DFT results

Within rev-vdW-DF2, gaseous Hg2I4, the dimer of HgI2 (from the crystal with space group I41/amd, 8 formula units per primitive cell) is found to have a dipole moment magnitude of 0.00 D and a lowest harmonic wavenumber of 7 cm⁻¹.